Simulation summary

When Ge6Sn2Se7Te in Pm, no. 6 is calculated with PET-OMAD-S (machine-learned potential), the E_f is -0.27 eV per atom. When Pb2Cd2SnTe5 in R3m is calculated with DFT-r2SCAN, the E_f is -0.41 eV per atom. When PbPt2S2Te in P-4m2, no. 115 is calculated with PET-OMAD-S (machine-learned potential), the E_f is -0.26 eV per atom. When Nb3VS8 in Pmm2, no. 25 is calculated with DFT-PBEsol (remark: doubtful: it includes the strain energy of another functional's geometry), the E_f is -1.10 eV per atom. We ran DFT-r2SCAN on PbSiGe2 in F-43m, no. 216 (remark: doubtful: it includes the strain energy of another functional's geometry) and found that its E_f is 0.25 eV per atom. When In2Ga2P3As in Pm is calculated with PET-OMat-S (machine-learned potential), the E_f is -0.27 eV per atom. When TaPtSe4 in P2/m, no. 10 is calculated with DFT (LDA), the E_f is -0.44 eV per atom. We ran MACE-MPA-0 (machine-learned potential) on Co3CuTe4 in P2/m, no. 10 and found that its E_f is -0.05 eV per atom. When AlBN2 in P3m1, no. 156 is calculated with PET-OMat-S (machine-learned potential), the E_f is -1.00 eV per atom. We ran DFT-PBE on Mg3Pb3Zn2S8 in C2/m, no. 12 and found that its E_f is -0.81 eV per atom. When YLuTa2O8 in C2, no. 5 is calculated with MACE-MPA-0 (machine-learned potential), the E_f is -3.44 eV per atom. We ran DFT-r2SCAN on TiNiTl in P-62m (remark: doubtful) and found that its E_f is -0.06 eV per atom. When BaTl2 in P6/mmm, no. 191 is calculated with PBE+D3(BJ) (remark: doubtful: it relaxed to a cell whose proportions differ from the given one's by over 8%), the E_f is -0.36 eV per atom. We ran optB88-vdW on Cu2NiAl in Fm-3m, no. 225 and found that its E_f is -0.22 eV per atom. We ran PET-OMat-S (machine-learned potential) on RhCo2Ni in Pmm2, no. 25 and found that its E_f is 0.02 eV per atom. When Rb2BiNbO6 in Fm-3m, no. 225 is calculated with DFT-r2SCAN, the E_f is -1.98 eV per atom.